1. trigonal CaMg$_2$AsP (space group No. 156): r2SCAN refractive indices for light polarised (across c) 2.694, refractive indices for light polarised (along c) 2.745